Simulation summary

According to DFT-PBE, Co8MoNbTa2 in P3m1, trigonal (uniaxial strain ∥ [0001]: +1.6%, transverse dimensions constant) has a magnetic moment per atom of 0.51 μ_B/atom.

At the DFT-PBE level, CoFeMnPd in Amm2, orthorhombic shows a magnetic moment per atom of 2.17 μ_B/atom.

At the DFT-PBEsol level, Mo3FeN4 in P2/m (+3% uniaxial strain along [010]) shows a magnetic moment per atom of 0.31 μ_B/atom.

According to DFT-PBEsol, Mn2OS in P-6m2, hexagonal (pressure: 10 GPa) has a magnetic moment per atom of 1.15 μ_B/atom.

At the PBEsol+U level, manganous oxide (MnO) in R-3m, rhombohedral shows a magnetic moment per atom of 0.00 μ_B/atom.

According to PBE+D3(BJ), W3VS7Se in P3m1 (-2% biaxial strain in the (0001) plane) has a magnetic moment per atom of 0.05 μ_B/atom.

At the DFT (r2SCAN) level, CaFeO4Pb2 in Pmmm, orthorhombic shows a magnetic moment per atom of 0.47 μ_B/atom.

According to PBE+D3(BJ), FeNbAs2Cl2 in P-6m2 (+2% biaxial strain in the (0001) plane, other dimensions held) has a magnetic moment per atom of 0.06 μ_B/atom.

According to DFT-PBE, EuTl2 in P63/mmc has a magnetic moment per atom of 2.34 μ_B/atom.

At the LAK level, CuNi in Fdd2, orthorhombic shows a magnetic moment per atom of 0.29 μ_B/atom.

According to DFT (r2SCAN), CdCoO6Ti2 in Pmc21, orthorhombic has a magnetic moment per atom of 0.30 μ_B/atom.

At the DFT (r2SCAN) level, YMn3Nb3Ge6 in P6mm (+1.6% biaxial strain in the (0001) plane, other dimensions held) shows a magnetic moment per atom of 0.65 μ_B/atom.

At the DFT (r2SCAN) level, CrMoN2 in P-3m1, trigonal (using the NbMoN2 cell parameters) shows a magnetic moment per atom of 0.64 μ_B/atom.

At the DFT-PBE level, Ba3O8Ti3 in C2/m, monoclinic (-1% strain applied along the [100] axis) shows a magnetic moment per atom of 0.14 μ_B/atom.

At the DFT-PBE level, In2O3S3V2 in C2, monoclinic (+1.6% biaxial strain in (001), no Poisson relaxation) shows a magnetic moment per atom of 0.39 μ_B/atom.

According to DFT (r2SCAN), Li4Fe3CoO8 in C2/m has a magnetic moment per atom of 0.94 μ_B/atom.

At the DFT-PBEsol level, Co5Fe in P2/m, monoclinic (shear strain of +1.2% between the [010] and [001] directions) shows a magnetic moment per atom of 1.74 μ_B/atom.

At the DFT-PBE level, a sheet of SnNiBr4 (on the lattice of CoNiBr4) shows a magnetic moment per atom of 0.31 μ_B/atom.

According to PBE+U, As2O10SrV2 in Fdd2, orthorhombic has a magnetic moment per atom of 0.13 μ_B/atom.

According to DFT (r2SCAN), Ni2O7PbSn in Ima2, orthorhombic has a magnetic moment per atom of 0.18 μ_B/atom.

At the DFT-PBE level, Co3IrRu3 in P3m1, trigonal (uniaxial strain ∥ [0001]: -3%, transverse dimensions constant) shows a magnetic moment per atom of 0.60 μ_B/atom.

According to PBE+rVV10L, a free-standing 2D crystal of iron thiogallate (FeGa2S4) (under an in-plane biaxial strain of +1.5%) has a magnetic moment per atom of 0.56 μ_B/atom.

According to DFT-PBEsol, HgMn3Te4 in P-3m1, trigonal (magnetic ordering: ferromagnetic) has a magnetic moment per atom of 1.37 μ_B/atom.

According to DFT (r2SCAN), CaMnS3 in P63mc, hexagonal (using the SrMnS3 cell parameters) has a magnetic moment per atom of 0.60 μ_B/atom.